Computed values

formula  space group  case  method  remark  result
Pca2₁ ZrO2 with Ba on 3.12% and Ta on 6.25% of the cation sites  -  fully relaxed, single Zr29Ta2BaO64 SQS  hybrid DFT (HSE06)  not checked against measurements  theoretical bandgap (counting any defect levels) 5.07 eV
substitutional Ni at the Al site 2.5 Å below the Al/Sc-terminated Al3Sc(111) surface  -  -  r2SCAN+rVV10 on rescaled rev-vdW-DF2 geometries  the same calculation in rev-vdW-DF2 missed its lab check on pure metals  E_f(Ni_Al) referenced to solid Al and FM bulk Ni 0.34 eV; segregation energy E_seg with respect to the same type of site at a depth of 4.9 Å (negative if this site is favoured) 0.19 eV
unsupported 6-cation-layer Hf0.5Zr0.5O2 (001) slab cleaved from the monoclinic P21/c phase  -  layered Hf/Zr ordering, 2 adsorbed H2O per face, 27 Å² surface cell  r2SCAN+rVV10  not checked against measurements; sensitive to the arrangement of H  interlayer separation Δz between cation planes 1 and 2 (plane 1 on the higher-vacuum-level side) 2.628 Å; interlayer separation Δz between cation planes 2 and 3 (plane 1 on the higher-vacuum-level side) 2.603 Å; interlayer separation Δz between cation planes 3 and 4 (plane 1 on the higher-vacuum-level side) 2.605 Å; interlayer separation Δz between cation planes 4 and 5 (plane 1 on the higher-vacuum-level side) 2.602 Å; interlayer separation Δz between cation planes 5 and 6 (plane 1 on the higher-vacuum-level side) 2.625 Å
the gas-phase reaction P(iPr)3 → PH(iPr)2 + propene  -  -  PBE0-D3(BJ)  -  modulus of the imaginary harmonic frequency of the transition structure 987 cm^-1; TS C-H bond distance (cleaving bond) 1.958 Å; TS P-C bond distance (cleaving bond) 1.812 Å; internuclear distance of the partially formed P-H bond in the activated complex 1.455 Å
gaseous Hf(OMe)4(NCMe)  -  name: (acetonitrile)tetramethoxohafnium  r2SCAN-D4//ωB97X-D3(BJ)  not checked against measurements  vertical IE 7.92 eV; ionization energy (adiabatic) 7.60 eV; adiabatic electron affinity Eea 0.51 eV; vertical detachment energy (VDE) of the anion 2.18 eV
tBuNH2 adsorbed on bare Ru(0001)  -  intact molecule, surface coverage 0.99 nm^-2  rev-vdW-DF2  -  shortest adsorbate–surface N–Ru distance 2.23 Å
aqueous conversion of [Ti(C3H3O4)2(OH)2(H2O)] (octahedral, singlet, ligand bound by 3 carboxyl O, protonated at carboxyl O ×2) to [Ti(C3H2O4)(C3H3O4)(OH)(H2O)2] (octahedral, singlet, ligand bound by 3 carboxyl O, protonated at carboxyl O)  -  balanced by liquid water; ligand, in any protonation state: malonate  ωB97M-V/SMD//B3LYP-D4 with 12 explicit outer waters and a learned potential's vibrations  not checked against measurements; unsure by about 10 kJ/mol  standard-state Gibbs free energy change (25 °C) 2.0 kJ/mol
oxygen-vacancy–fluorine complex near the interface of an amorphous HfO2 film on amorphous InGaZnO4  -  depth in a-HfO2 = 1.1 Å, relative to interface 1  hybrid DFT (HSE06)  one site in one model; a nearby site is lower; a lower state of another sort isn't counted; a lower structure may be missing; includes a wider rearrangement of the stack; not checked against measurements  Eb(F) referenced to F interstitial 5.5 Å inside a-HfO2, bound > 0, EF = EV of a-InGaZnO4 -0.63 eV; binding energy (positive if bound) relative to interstitial F 5.5 Å into the amorphous HfO2, Fermi level at mid-gap of amorphous InGaZnO4 1.99 eV; binding energy (positive if bound) relative to interstitial F 5.5 Å into the amorphous HfO2, Fermi level at the CBM of amorphous InGaZnO4 3.09 eV
β-gallium oxide  -  Si_Ga, 4i Wyckoff site, 4 O neighbours, mean distance 1.85 Å, chemical potentials set to the elemental phases  rev-vdW-DF2 with HSE06 band edges  not checked against measurements  E_form (EF at midgap) -3.23 eV; defect charge state q (EF at midgap) 1 e
fcc Cu(111)/Cu(111) interface with 3 × 10¹⁴ Cl atoms/cm² between the two sides  -  written bottom/top, close-packed rows ∥, the two leads aligned with each other  PBEsol + Landauer transport  the same calculation in r2SCAN missed its lab check on sharp joins of pure metals; an idealized interface  specific resistance 0.374 fΩ m²; mean electron reflectance 29.4 %; area-normalized Landauer conductance 0.7871 ×10¹⁵ S/m²
zinc-blende GaSb  F-43m  Si on Ga's site, charge +1, no free-carrier scattering, 1e20 defects/cm³  HSE06 (partly with r2SCAN force constants) + T-matrix and Boltzmann transport  the same calculation in r2SCAN missed its lab check on dopants that give free carriers  mean phonon-defect scattering rate at 0.5 THz (mass perturbation only) 0.0058 ns⁻¹; mean phonon-defect scattering rate at 1 THz (mass perturbation only) 0.12 ns⁻¹; mean phonon-defect scattering rate at 1.5 THz (mass perturbation only) 1.4 ns⁻¹; mean phonon-defect scattering rate at 2 THz (mass perturbation only) 8.3 ns⁻¹; mean phonon-defect scattering rate at 3 THz (mass perturbation only) 5.7 ns⁻¹
interstitial F in amorphous InGaZnO4  -  charge -1, as a fluoride ion, with F bonded to Ga at 2.02 Å, In at 2.22 Å, Zn at 2.29 Å  DFT (r2SCAN)  a learned potential made the glass  highest local vibrational mode frequency of the defect (harmonic, frozen host) 352 cm^-1; Bader charge on that F atom -0.81 e
Mg-doped polar orthorhombic (Pca2_1) Hf0.5Zr0.5O2 with Mg on 3.12% of cation sites, compensating vacancies on 1.56% and uncompensated vacancies on 3.12% of the O sites  -  zero stress, single Zr16Hf15MgO61 SQS, single domain, axis 1 ∥ long axis, axis 3 ∥ P (fluorite reference)  hybrid DFT (HSE06)  not checked against measurements  elastic stiffness C44 78 GPa; elastic stiffness C55 70 GPa; elastic stiffness C66 110 GPa
wz-AlN with Zr and compensating vacancies on 6.25% and 2.08% of the cation lattice sites, respectively  -  (0001) layer biaxially strained by -1%, one quasi-random Al44Zr3N48 structure, one polar domain  r2SCAN+rVV10  not checked against measurements  piezoelectric modulus e33 2.00 C/m²; piezoelectric modulus e31 -0.69 C/m²; piezoelectric modulus e15 -0.36 C/m²; effective piezoelectric stress coefficient e31,f of a clamped film -1.36 C/m²
clean Ni(111) surface after uptake of 14.4 Cl atoms/nm²  -  A = 0.62 nm² per surface cell  r2SCAN+rVV10  a rebuilt layer, which a real surface needn't reach; from a provisional projection; its electronic state is in doubt  mean ICOHP per Cl–Ni bond for added Cl coordinated to 3 Ni and lying more than 0.6 Å below at least one of them -1.57 eV; average ICOBI-derived bond order between added Cl and its bonded Ni neighbors (3 in all, at least one more than 0.6 Å above it) 0.23
transition state of the gas-phase reaction CoCp(CO) + SiH3OH → CoH(OSiH3)Cp(CO)  -  singlet path; second reactant: a molecular model of a lone silanol, in its smallest model; surface modeled: silica  ωB97X-D3(BJ)  -  bond-breaking H···O distance 1.40 Å; Mayer bond index of the breaking H···O bond 0.24; d(Co–H) of the forming bond 1.47 Å; forming-bond Co-H Mayer BO 0.63; d(Co–O) of the forming bond 1.93 Å; forming-bond Co-O Mayer BO 0.56
Bi5Cu4S10  C2/m  r²SCAN geometry, b < c < a setting  DFT (PBEsol)  -  ratio λ/⟨σ⟩ of mean free path to direction-averaged conductivity (constant λ) 62.6 ×10⁻¹⁶ Ω m²
ZrIrSn  P-62c  crystal structure from r2SCAN  r2SCAN + Boltzmann transport with a constant mean free path  this method missed its lab check; so anisotropic that a polycrystal's value can lie far from the mean  295 K Hall concentration (unsigned, from the mean Hall coefficient) 0.493 ×10²² cm⁻³; Hall mobility per nm of mean free path at 295 K 3.35 cm² V⁻¹ s⁻¹
low quartz (silica)  -  Hf_Si-H_i complex, spin-polarized, total moment 1 μB at charge state 0 and 0 μB at charge state -1, not the lowest-energy structure but a metastable one at charge state 0  DFT (r2SCAN)  one charge is never the lowest (negative U)  total mass-weighted distortion ΔQ (0/-1) 4.58 amu^½ Å; max. atomic displacement, 0/-1 1.02 Å
gaseous Pd(acac)⁻  -  singlet, anion of: (acetylacetonato)palladium  PBE0-D3(BJ)//ωB97X-D3(BJ)  -  Eel(S = 1) − Eel(S = 0) 0.22 eV
Σ7 (321)[-111] symmetric tilt grain boundary in rock-salt HfN  -  -  DFT (r2SCAN)  not checked against measurements  reversible work of separation into plain, relaxed crystal faces 2.98 J/m²; work of separation of the perfect crystal along the grain boundary planes 5.00 J/m²
monoclinic HfO2  P21/c  Ta on Hf's site, net spin 1 μB at charge 0 and 2 μB at charge -1  DFT (r2SCAN)  such energies were too low in their lab check  vertical photoionization energy for electron emission from charge state -1 0.97 eV
HfMoP  P-62m  crystal structure from r2SCAN  DFT (PBEsol)  -  product of bulk resistivity and electron mean free path for current along a, with constant mean free path 39.2 ×10⁻¹⁶ Ω m²; product of bulk resistivity and electron mean free path for current along c, with constant mean free path 17.1 ×10⁻¹⁶ Ω m²; ratio λ/⟨σ⟩ of mean free path to direction-averaged conductivity (constant λ) 27.4 ×10⁻¹⁶ Ω m²
SiHI3 adsorbed on Si-terminated NiSi2(111)  -  -  rev-vdW-DF2  -  ΔE_ZPE,ads 0.01 eV; total net Bader charge summed over the adsorbate atoms -0.01 e; ΔΦ upon adsorption (1 adsorbate per 1.15 nm²) -0.25 eV; ω_max of the adsorbate (harmonic) 2175 cm^-1
hydroxylated (-111) surface of monoclinic ZrO2, with 4.5 bridging OH groups per nm²  -  reaction O-H* + HfCpCl3 → O-HfCl3* + CpH (HfCpCl3 = trichloro(cyclopentadienyl)hafnium), slab cell with a surface area of 1.33 nm²  r2SCAN+rVV10  -  H–C separation at the saddle point for the bond that forms 1.30 Å; Hf–O separation at the saddle point for the bond that forms 1.96 Å; dTS(O–H) of the bond cleaved in the reaction 1.36 Å; Hf-C interatomic distance at the TS geometry (min. of 5 bonds broken in the reaction) 2.62 Å; longest of the 5 scissile Hf–C bond lengths in the TS geometry 3.51 Å; lower bound on the imaginary frequency of the transition state 908 cm^-1
formation of the NH3⁺/Ru(CO)4⁻ ion pair in electron collisions with free Ru(CO)4(NH3) molecules  -  -  ωB97M-V//ωB97X-D3(BJ)  not checked against measurements; far from the other functionals  thermodynamic threshold energy at 0 K 9.31 eV
diamond cubic silicon  Fd-3m  Au_Si-N_Si complex, charge +1, spin 1/2, about C1 symmetry, nucleus: Si with 4 Si at 2.35 to 2.36 Å, 7.84 Å from the atom with the most spin  hybrid DFT (HSE06)  the isotropic part lacks core polarization  ²⁹Si isotropic hf coupling (Axx + Ayy + Azz)/3 -14.9 MHz; ²⁹Si anisotropic hyperfine parameter b (with A∥ = a + 2b) -4.29 MHz
pair of neutral Ti and Ta atoms in vacuum  -  lowest state found, impact parameter b = 0, vs. Ecm  scalar-relativistic LDA  not checked against measurements; lacks spin-orbit coupling, which matters here  turning-point distance for a collision energy of 1 eV 1.557 Å; turning-point distance for a collision energy of 3 eV 1.516 Å; turning-point distance for a collision energy of 10 eV 1.412 Å; turning-point distance for a collision energy of 30 eV 1.258 Å; turning-point distance for a collision energy of 100 eV 1.040 Å
Si2N2O with an amorphous structure  -  reaction Si-N + H2 → Si-H + H-N of one molecule with one Si-N bond, mean value for 3 representative bonds  rev-vdW-DF2 on r2SCAN+rVV10 geometries  the same calculation in r2SCAN+rVV10 missed its lab check on reaction energies; a learned potential made the glass; at some sites the attacked bond doesn't fully break  reaction energy relative to the gas-phase molecule and the pristine glass (negative = exothermic) 1.82 eV
zinc-blende indium phosphide  -  Ge_P  DD-RSH-CAM  this method missed its lab check on levels  emission bandwidth at room temperature for electron capture by a center of charge 0 0.26 eV
Ta(CH3)(NH2)Cl2* → Ta(NH2)Cl2* + CH3* on the N-terminated ε-TaN(10-11) surface  -  -  r2SCAN+rVV10//rev-vdW-DF2  this method puts whole depositions too far uphill  reaction energy at infinite separation of the adsorbed species -0.43 eV
gas-phase reaction Fe(acac)3 + HF → FeF(acac)2 + Hacac  -  acac: acetylacetonato  ωB97M-V  not checked against measurements; a ground state's spin is unsure; the barrier from the reactants' complex may be much higher  single-step enthalpy barrier at 298 K from separated reactants 30.8 kJ/mol; activation Gibbs energy ΔG‡ at 298 K and 1 bar for a single step, with separated reactants as the zero of energy 81 kJ/mol; activation Gibbs energy ΔG‡ at 500 K and 1 bar for a single step, with separated reactants as the zero of energy 116 kJ/mol; activation Gibbs energy ΔG‡ at 700 K and 1 bar for a single step, with separated reactants as the zero of energy 151 kJ/mol; entropy change from separated reactants to the transition state of one step (298 K, 1 bar) -168 J/(mol K)